{"compound": "Sn6 supported on 4H-SiC(0001) with one H bonded to every surface Si atom", "system": "most stable structure located, not reacted with the substrate", "method": "HSE06+D3(BJ)//r2SCAN+rVV10", "remark": "the same calculation in r2SCAN+rVV10 missed its lab check", "energy per atom to break the cluster up completely into isolated adatoms on the surface [eV]": 2.12, "per-atom atomization energy of the supported cluster, to free atoms and the bare surface [eV]": 2.78, "fragmentation energy, N → 4 + 2 atoms, both fragments adsorbed [eV]": 3.58}
{"compound": "cubic La2O3", "system": "Ag(i) center", "method": "HSE", "remark": "a lower state may be missing; the carriers may be the host's own; less sure for a partly filled d or f shell; r2SCAN misplaces the host's 4f levels; a charge may not be stable; the host's gap may be too narrow; this method missed its lab check", "(+3/+2) defect level above the top of the valence band [eV]": 0.64, "(+3/+2) defect level below the bottom of the conduction band [eV]": 4.30, "(+2/+1) defect level above the top of the valence band [eV]": 0.71, "(+2/+1) defect level below the bottom of the conduction band [eV]": 4.24}
{"compound": "amorphous In-Ga-Zn oxide (In:Ga:Zn = 1:2:1)", "system": "Ga atom (bonded to 4 O; 3.08 Å from the defect) at an O vacancy holding one H (charge -1; as H on metal; the missing O was bonded to 1 In and 2 Ga; nearest metals Ga at 1.9 Å, Ga at 1.9 Å, Zn at 3.0 Å, Ga at 3.1 Å and Ga at 3.2 Å)", "method": "LAK on r2SCAN geometries", "remark": "such values missed their lab check; a learned potential made the glass; it may ionize in a larger cell; metals trap two of the electrons, and in HSE06 such forms are almost never as stable as charge +1; includes a lasting rearrangement of the glass", "⁷¹Ga quadrupolar coupling constant C_Q [MHz]": 16.7}
{"compound": "amorphous In-Ga-Zn oxide (In:Ga:Zn = 5:1:6)", "system": "O atom (bonded to 3 In and 1 Ga; 3.06 Å from the defect) at an O vacancy with one H 2.1 Å away (charge -1; as H on metal; the missing O was bonded to 2 In and 2 Zn; the metals nearest to the vacant site are In at 1.4 Å, Zn at 2.2 Å, Zn at 2.6 Å, Zn at 2.7 Å and In at 2.7 Å)", "method": "LAK on r2SCAN geometries", "remark": "such values missed their lab check; a learned potential made the glass; the structure isn't a minimum in HSE06; it may ionize in a larger cell; metals trap two of the electrons, and in HSE06 such forms are almost never as stable as charge +1", "C_Q(¹⁷O) [MHz]": 2.10}
{"compound": "cubic ScAl", "space_group": "Pm-3m", "system": "B(i) diffusion, exposed to B2H6 and H2 at 1 bar each, extrapolated from infinite dilution, ignoring compound formation", "method": "r2SCAN + harmonic transition-state theory", "remark": "not checked against measurements; the whole cell distorts at a saddle, so it may depend much on the cell's size; beyond the dilute limit, so only a formal value", "log10 P (permeability in atoms/m/s, T = 400 °C)": 15.6, "log10 P (permeability in atoms/m/s, T = 800 °C)": 20.2}
{"compound": "bare (110)-oriented molybdenum surface", "system": "C atom (in C10H9Ni; bonded to H and 2 C, and to Mo of the surface; one of 3 alike) of reacted NiCp2 (split into C10H9Ni (on Mo) and H (on Mo)), coverage 0.89 × 10¹⁴ cm⁻²", "method": "PBEsol ΔSCF on r2SCAN+rVV10 geometries", "remark": "its lab check passed, but had no case like this; other products may be lower", "C 1s binding energy (referenced to the Fermi level, calibrated to one measured line) [eV]": 283.99}
{"compound": "second transition state in the aqueous cleavage of the Si-N bond of Si(NH2)F2-NHSiH3 (a cluster model of silicon nitride) by HO2⁻ (keeping its O-O bond)", "system": "3 further explicit waters, etchant at 1 mol/L, associative path; at this point: H transfer", "method": "ωB97M-V/SMD//B3LYP-D4", "Wiberg bond index (WBI) for the Si-N bond to the departing group": 0.74, "IAO charge on the central Si atom [e]": 1.87, "intrinsic atomic orbital (IAO) charge of the departing nitrogen [e]": -1.18}
{"compound": "gaseous 4-MeOC6H4NH2", "system": "name: 4-methoxyaniline", "method": "G0W0@ωB97X-D3(BJ)//ωB97X-D3(BJ)", "vertical ionization energy from occupied level 13 (counted from the HOMO, degenerate levels as one) [eV]": 15.8, "vertical ionization energy from occupied level 14 (counted from the HOMO, degenerate levels as one) [eV]": 16.7, "vertical ionization energy from occupied level 15 (counted from the HOMO, degenerate levels as one) [eV]": 17.2, "vertical ionization energy from occupied level 16 (counted from the HOMO, degenerate levels as one) [eV]": 17.6, "vertical ionization energy from occupied level 17 (counted from the HOMO, degenerate levels as one) [eV]": 19.2, "vertical ionization energy from occupied level 18 (counted from the HOMO, degenerate levels as one) [eV]": 20.0}